Within r2SCAN+rVV10, an unsupported w-ZnO(0001) film (P6_3mc, 6 cation layers) (2×2 in-plane cell, positive termination decorated with F⁻ and negative termination with H⁺, 1 of each per 36 Å²) (remark: not checked against measurements; unsure, as the film's gap is nearly or fully closed in r2SCAN+rVV10; rough) is found to have an energy of an S = 1 state with respect to the S = 0 state of 2.0 eV.